Calculated properties

compound; symmetry; theory; result
Li2SrGeS4; I-42m; the Bethe-Salpeter equation (on r2SCAN's bands); Bethe-Salpeter binding energy E_b of the first singlet exciton 0.250 eV
azane; P63/mmc; the Bethe-Salpeter equation (on r2SCAN's bands); "Bethe-Salpeter binding energy E_b of the first singlet exciton 1.408 eV; energy of the first bright exciton relative to the lowest singlet exciton 0.000 meV; total oscillator strength f_tot of the first bright exciton 1.67 per nm³; singlet–triplet exchange splitting of the lowest exciton 308.3 meV"